DFT results

1. aqueous oxidation of the Si-Si bond of Si(AsH2)(SiH3)(OH)-SiH3 (a cluster model of silicon with arsenic) by H2O2, 3 additional explicit water molecules, 1 M etchant, stepwise oxidation: LC-ωPBE-D3(BJ)/SMD//B3LYP-D4 (remark: this method missed its lab check; the change with temperature is unreliable) log10 of the Eyring rate per bond in s⁻¹ (80 °C, 1 mol/L of etchant) -7.5
2. tantalum (Ta) [Im-3m], (9 9 -2) free surface, miscut from (110), without reconstruction: RPBE on rescaled PBEsol geometries (remark: not checked against measurements) work function 4.29 eV
3. clean ruthenium (0001) surface, reaction HfI4 → HfI3* + I* at a full inhibitor layer of acetylacetone (enol) (bound by Hacac → C5H7O2* + ½ H2; 2.5 per nm²), 1.57 nm² supercell: rev-vdW-DF2//r²SCAN+rVV10 (remark: not checked against measurements; other bonds change too; the inhibitors move aside, over an unknown barrier) reaction energy (from the separated reactants to the adsorbed products) -2.03 eV
4. amorphous oxide with a metal composition of In:Ga:Zn = 3:1:2, Zn atom (bonded to 4 O; 3.67 Å from the defect) at interstitial H (charge -1; as a hydroxyl; nearest metals In at 2.6 Å, In at 2.7 Å, In at 3.0 Å, In at 3.0 Å and In at 3.1 Å): LAK on r²SCAN geometries (remark: such values missed their lab check; a learned potential made the glass; the structure isn't a minimum in HSE06; it may ionize in a larger cell; metals trap two of the electrons, and in HSE06 such forms are almost never as stable as charge +1; includes a lasting rearrangement of the glass) quadrupole coupling C_Q of ⁶⁷Zn 32.6 MHz
5. amorphous InGaZnO4 of low density (4.75 g/cm³), O atom (neighbours Ga at 1.85 Å (which has 4 O), Ga at 1.89 Å (3 O), In at 2.21 Å (5 O), In at 2.58 Å (5 O); 3.02 Å from the defect) at interstitial H (charge -1; as H on metal; nearest metals Ga at 1.5 Å, Ga at 3.2 Å and In at 4.0 Å): r2SCAN meta-GGA (remark: such values missed their lab check; a learned potential made the glass; usually not the lowest form at this charge; the sign means little, as η is near 1) quadrupole coupling C_Q of ¹⁷O -3.24 MHz, field-gradient asymmetry η 0.94
6. a-SiO2 with a surface OH coverage of 4.1 per nm², MoCl5 adsorbed on a full inhibitor layer of butyl(dimethylamino)dimethylsilane (bound by SiMe2(nBu)(NMe2) + H* → SiC6H15* + C2H7N; 2.1 per nm²), less one molecule per cell,, 1.45 nm² slab cell, gas phase at 10 Pa: transition-state theory on optB88-vdW//r²SCAN+rVV10 (remark: not checked against measurements; one patch of a glass that a learned potential made; the slab has a lower form; with estimated vibrations) log10 of the equilibrium fractional coverage by the intact molecule, ignoring reactions (400 °C) -6.7
7. the gas-phase dissociative electron attachment e⁻ + SiF2(NMe2) → SiF2 + NMe2⁻: r²SCAN-D4//ωB97X-D3(BJ) (remark: not checked against measurements) thermochemical threshold energy at 0 K 1.77 eV
8. decomposition Si2H6* → SiH3SiH2* + H* over Ni-terminated δ-Ni2Si(100), indexed with b < a < c: RPBE//rev-vdW-DF2 (remark: not checked against measurements; a bond is so stretched that an adsorbate may be little more than its pieces) reaction energy (each species adsorbed separately) -0.10 eV
9. pair of neutral Al and Rh atoms in vacuum, lowest-energy state found, separate α and β spatial orbitals: scalar-relativistic r²SCAN expectation value of S² (0.2 Å apart) 2.04, expectation value of S² (0.25 Å apart) 2.03, expectation value of S² (0.3 Å apart) 2.02, expectation value of S² (0.35 Å apart) 2.03, expectation value of S² (0.4 Å apart) 2.01, expectation value of S² (0.45 Å apart) 2.01
10. the reaction SiH4* → SiH3* + H* on Mo(110) precovered with 10.7 O per nm², 1.12 nm² cell: optB88-vdW//rev-vdW-DF2 (remark: the same calculation in rev-vdW-DF2 missed its lab check on clean surfaces' barriers; the layer has a lower arrangement that the search missed; it binds differently on the clean surface; the clean surface's value is doubtful) energy of the transition state less that on the clean surface, both relative to the gas 2.10 eV
11. [Au(C2H4O2)(OH)(H2O)2]2+ cation in aqueous media, square planar, singlet, ligand bound by 1 carboxyl O, protonated at carboxyl O; ligand, in any protonation state: acetate: B3LYP-D4/C-PCM with no outer waters bond length from Au to the ligand's carboxyl O 1.997 Å, bond length from Au to hydroxide 1.959 Å, shortest bond length from Au to water 2.033 Å, longest bond length from Au to water 2.061 Å
12. dissociation of adsorbed CH3N(C)CH3 into adsorbed CH3N(C)CH2 and H on Cu(111): rev-vdW-DF2 C-H distance in the transition state (breaking bond) 2.01 Å, magnitude of the transition state's imaginary frequency (rigid slab) 516 cm-1, net Bader charge on the adsorbate in the transition state -0.49 e, zero-point correction to the forward barrier -0.20 eV
13. SrCdGe (strontium cadmium germanide) [Pnma], relaxed using the r2SCAN functional, b the shortest axis and c the longest: HSE06 hybrid DFT (remark: its Fermi surface is small, so slight doping could change this greatly) ballistic conductance per area (across the (111) plane) 0.0317 ×10¹⁵ S/m²
14. freestanding Hf0.5Zr0.5O2 membrane with (001) faces and 6 cation layers, derived from the tetragonal P42/nmc polymorph, 1 peroxo-type O adatom(s) per 26 Å² surface cell on each side, layer-by-layer Hf/Zr ordering, indices of the 3.6 × 3.6 × 5.2 Å bulk cell: LDA on r²SCAN+rVV10 geometries (remark: not checked against measurements) surface energy (mean of both faces, relative to the crystal and free O2 at 0 K) 1.44 J/m2, energy relative to the bulk monoclinic (P21/c) phase and free O2 at 0 K 468.3 meV per cation, energy of the crystal that it was cut from relative to the bulk monoclinic (P21/c) phase 84.5 meV per cation, energy change from the bare film (per O added as a peroxide, taking up O2, negative if favorable) -0.423 eV, magnitude of the difference between its faces' vacuum levels 0.00 eV
15. gaseous FeI3, name: iron triiodide: ωB97M-V without VV10//ωB97X-D3(BJ) dipole moment 0.01 D
16. an extra Cu atom in amorphous Al3O3N, charge +1, Fermi level at mid-gap, mean over cells' lowest sites: HSE06 on r²SCAN geometries (remark: not checked against measurements; a learned potential made the glass; the glass settled further in some cells) solution energy (against a free Cu atom) -2.22 eV
17. amorphous In-Ga-Zn oxide (In:Ga:Zn = 10:1:1), O atom (neighbours In at 2.05 Å (which has 4 O), In at 2.05 Å (5 O), In at 2.07 Å (5 O)), defect-free, quenched sample 3: r²SCAN ΔSCF (remark: not checked against measurements; a learned potential made the glass) core-level O 1s binding-energy shift (relative to its element's mean in the defect-free film) 0.07 eV
18. gas-phase ion-pair formation e⁻ + SnH2(vinyl) → SnH2⁺ (as loosely held pieces) + C2H3⁻ + e⁻: CCSD(T)//ωB97X-D3(BJ) (remark: not checked against measurements) thermochemical threshold energy at 0 K 9.13 eV
19. gas-phase reaction Si(OiPr)4 → Si(OiPr)3 + OiPr: ωB97M(2)//PBE0-D3(BJ) (remark: not checked against measurements) bond dissociation enthalpy at 298 K 535.4 kJ/mol
20. PZT 50/50 (Pb2ZrTiO6) [R3m], As_{i} defect: DD-RSH-CAM (remark: a lower state may be missing; the guest may have taken a host atom's site; this method missed its lab check) transition level above valence band (+2/-3) 2.91 eV, transition level below conduction band (+2/-3) 1.48 eV
21. gas-phase dissociative ionization e⁻ + NHMe → NMe + H⁺ + 2 e⁻, parent molecule: methylaminyl radical: r²SCAN-D4//ωB97X-D3(BJ) (remark: not checked against measurements) thermochemical threshold energy at 0 K 17.11 eV
22. HCl(ads) on (Al,Ni)-terminated NiAl(110) with Cl preadsorbed at 8.5 nm⁻², surface cell area 0.94 nm²: RPBE//rev-vdW-DF2 (remark: the same calculation in rev-vdW-DF2 missed its lab check on clean surfaces) adsorption energy (negative if bound) 0.04 eV, change in adsorption energy from the clean surface (positive if weaker) 0.04 eV
23. gaseous HfCpBr2⁺, cation of: dibromo(cyclopentadienyl)hafnium: ωB97M-V//ωB97X-D3(BJ) ground-state spin multiplicity 1
24. amorphous In-Ga-Zn oxide (In:Ga:Zn = 5:1:3), In atom (bonded to 5 O; 2.66 Å from the defect) at an O vacancy holding one H (charge +1; as H on metal; the missing O was bonded to 3 In and 1 Zn; nearest metals In at 2.0 Å, In at 2.2 Å, Zn at 2.2 Å, In at 2.7 Å and In at 3.5 Å): r2SCAN meta-GGA (remark: such values missed their lab check, which had only other elements; a learned potential made the glass) quadrupole coupling C_Q of ¹¹⁵In -44 MHz, field-gradient asymmetry η 0.36